compound; symmetry; system; method; remark; E_form [eV]
trigonal PdSn₆Bi₂; No. 157; neutral Bi-site vacancy (V_Bi), relative to the pure elements, supercell of 27 atoms; r2SCAN; -; 0.2
tetragonal MnPd₈; No. 139; neutral C interstitial (Cᵢ), supercell size: 27 atoms, chemical potential limit: Mn-rich; r2SCAN; doubtful: it includes the strain energy of another functional's geometry; 1.2
rhombohedral Ca₂Rh₃P; No. 166; neutral antisite Rh on the Ca sublattice (Rh_Ca), relative to the pure elements, supercell of 24 atoms; HSE06; doubtful: it includes the strain energy of another functional's geometry; 2.3
HfPd2In; P4/mmm; neutral In-on-Pd antisite, 32-atom cell, from the pure elements; PET-OMAD-S (machine-learned potential); -; 1.6
orthorhombic ordered PbS₀.₁₂₅Se₀.₇₅Te₀.₁₂₅; No. 65; neutral Se-site vacancy (V_Se) (site 2 of 2), relative to the pure elements, supercell of 32 atoms; TPSS; doubtful: it includes the strain energy of another functional's geometry; 2.4
hexagonal ScPtGa; No. 187; neutral Ga-site vacancy (V_Ga), relative to the pure elements, supercell of 36 atoms; PET-OMAD-S (machine-learned potential); -; 2.1
tetragonal Zn₂SnSe₄; No. 111; neutral Sn-site vacancy (V_Sn), relative to the pure elements, supercell of 28 atoms; WC; doubtful: it includes the strain energy of another functional's geometry; 2.5
Ca2MgGa3Al4; P-4m2; neutral Ca vacancy, 30-atom cell, from the pure elements; r2SCAN+rVV10+SOC; doubtful: it includes the strain energy of another functional's geometry; 2.6
SnMoTe4; P-6m2; neutral Sn interstitial, 24-atom cell, from the pure elements; HSE06; doubtful: it includes the strain energy of another functional's geometry; 0.0
triclinic Ga₃Al₃PAs₅; No. 1; neutral As-site vacancy (V_As) (site 1 of 5), relative to the pure elements, supercell of 24 atoms; HSE06; doubtful: it includes the strain energy of another functional's geometry; 3.7
tetragonal MgNbPd₆; No. 123; neutral Pd-site vacancy (V_Pd) (next to 4 Mg and 8 Pd), relative to the pure elements, supercell of 32 atoms; r2SCAN; -; 1.7
tetragonal TiV₂N; No. 129; neutral antisite vanadium on the Ti sublattice, relative to the pure elements, supercell of 32 atoms; LDA; doubtful: it includes the strain energy of another functional's geometry; 1.3
monoclinic Sr₃Pd₇Si₂; No. 12; neutral Pd-site vacancy (V_Pd) (6-fold site), relative to the pure elements, supercell of 36 atoms; PET-OMat-S (machine-learned potential); -; 1.7
monoclinic Sn₂Ge₃C; No. 8; neutral C-site vacancy (V_C), relative to the pure elements, supercell of 30 atoms; PBEsol; -; -2.0
tetragonal MnCo₂Ga₄; No. 123; neutral Mn-site vacancy (V_Mn), relative to the pure elements, supercell of 28 atoms; PBEsol; doubtful: it relaxed to a cell whose proportions differ from the given one's by over 8%; 0.5
orthorhombic ordered CsCuS₀.₅Se₀.₅; No. 38; neutral antisite Cu on the S sublattice (Cu_S), relative to the pure elements, supercell of 36 atoms; PET-OMat-S (machine-learned potential); -; 4.3
tetragonal MnFe₂Pd₄Ni₅; No. 99; neutral Ni-site vacancy (V_Ni) (next to 4 Fe and 8 Pd), relative to the pure elements, supercell of 48 atoms; SevenNet-0 (machine-learned potential); -; 0.7
tetragonal LaCu₃Ga₄; No. 123; neutral Ga-site vacancy (V_Ga), relative to the pure elements, supercell of 32 atoms; HSE06; doubtful: it includes the strain energy of another functional's geometry; 1.5
monoclinic CsSc₃Cu₂Te₆; No. 12; neutral Sc-site vacancy (V_Sc) (6-fold site), relative to the pure elements, supercell of 36 atoms; r2SCAN; doubtful; 4.9
triclinic Zr₃S; No. 1; neutral Zr-site vacancy (V_Zr) (13-fold site), supercell size: 32 atoms, chemical potential limit: S-rich; PBEsol; -; 0.7
tetragonal La₉AlSn₂; No. 123; neutral antisite Al on the Sn sublattice (Al_Sn), relative to the pure elements, supercell of 24 atoms; r2SCAN; -; 1.3
rhombohedral Zn₃Ga₅; No. 166; neutral Zn-site vacancy (V_Zn), supercell size: 32 atoms, chemical potential limit: Ga-rich; HSE06; doubtful: it includes the strain energy of another functional's geometry; 0.4
monoclinic PdAgS₄; No. 13; neutral Pd-site vacancy (V_Pd), relative to the pure elements, supercell of 24 atoms; r2SCAN+SOC; doubtful: it includes the strain energy of another functional's geometry; 2.1
orthorhombic ZrPd₂Si₂; No. 36; neutral Zr-site vacancy (V_Zr), relative to the pure elements, supercell of 30 atoms; PET-OMat-S (machine-learned potential); -; 3.0
HgZn4S2Te3; R3m; neutral S vacancy (site 1 of 2), 40-atom cell, from the pure elements; LDA; doubtful: it includes the strain energy of another functional's geometry; 4.0
orthorhombic IrRh; No. 59; neutral antisite Ir on the Rh sublattice (Ir_Rh), supercell size: 32 atoms, chemical potential limit: Ir-rich; MACE-MPA-0 (machine-learned potential); -; 0.0
monoclinic ordered TiSi₀.₇₅Ge₀.₂₅; No. 10; neutral antisite Ti on the Si sublattice (Ti_Si) (site 3 of 3), relative to the pure elements, supercell of 32 atoms; PBEsol; -; 0.8
triclinic Mg₅Pt₂; No. 2; neutral Mg-site vacancy (V_Mg) (next to 4 Mg and 4 Pt), supercell size: 28 atoms, chemical potential limit: Pt-rich; MACE-MPA-0 (machine-learned potential); -; 0.8
tetragonal Zr₃AgZn₂; No. 123; neutral antisite Ag on the Zr sublattice (Ag_Zr) (13-fold site), relative to the pure elements, supercell of 24 atoms; r2SCAN+SOC; doubtful: it includes the strain energy of another functional's geometry; 0.6
ordered InSe₀.₅S₀.₅; -; neutral In-site vacancy (V_In) (next to 1 In, 2 S and 1 Se) in a sheet, relative to the pure elements, supercell of 32 atoms; WC; doubtful: it includes the strain energy of another functional's geometry; 2.7
monoclinic KLaTi₂O₆; No. 12; neutral O-site vacancy (V_O) (2-fold site), relative to the pure elements, supercell of 30 atoms; LDA; -; 6.2
trigonal Ga₅AlN₅As; No. 143; neutral Ga-site vacancy (V_Ga) (site 3 of 3), relative to the pure elements, supercell of 36 atoms; MACE-MPA-0+D3(BJ) (machine-learned potential); -; 3.9